According to r2SCAN+rVV10, YAlC [Cmcm] has an elastic stiffness C11 of 289 GPa, an elastic stiffness C12 of 72.3 GPa, an elastic stiffness C13 of 50.4 GPa, an elastic stiffness C22 of 175 GPa, an elastic stiffness C23 of 20.0 GPa and an elastic stiffness C33 of 263 GPa.